First-principles data

r2SCAN meta-GGA predicts that FeNiAs [Pm] has an average volume per atom of 12.9 A^3/atom.
the study of a defect (r2SCAN, against HSE06's band edges) predicts that an arsenic substitutional on selenium (As_Se) in La₂O₂SeTe₂Zn₂ [I4̄m2] has a defect formation enthalpy at mid-gap E_F under the growth conditions most favourable to the defect of -0.31 eV.
RPBE predicts that B₃NiSc (010) [Cmcm] has a RPBE adsorption energy of H of -0.63 eV.
r2SCAN meta-GGA gives BiRh₂Te [P6̄m2] a shear elastic modulus of 41 GPa and a Young's modulus E of 112 GPa.
band alignment (HSE06, as a correction to r2SCAN) predicts that Hf₂O₆Zr (311̄) [P2₁/c] (against: InP) has a barrier height for electron injection from InP (HSE06) of 1.73 eV, a hole barrier height Φ_h from InP (HSE06) of 2.31 eV and a lower of the electron and hole barriers from InP (HSE06, most stable facet) of 1.73 eV.
r2SCAN meta-GGA gives the (010) surface of Rh2SnAs [P21/c] (remark: on (010), with the saddle 0.06 eV below the gas) an E_a(H₂(g) dissociative adsorption, r2SCAN) of 0 eV.
the study of a defect (r2SCAN+rVV10, along one configuration coordinate) predicts that a boron substitutional on carbon (B_C) in ordered Ge₀.₀₇₅Si₀.₉₂₅C [Cm] has a width of the acceptor-related luminescence band at room temperature of 0.32 eV and a Huang-Rhys factor of the defect of 2.4.
r2SCAN meta-GGA gives interstitial He in TiTa2ZnC2 [P63/mmc] an interstitial helium binding energy of -1.71 eV, a partial atomic volume of a single added He atom of 5.6 Å³ and a total magnetic moment of the cell with one extra He atom relative to the pristine cell of 0.00 μ_B.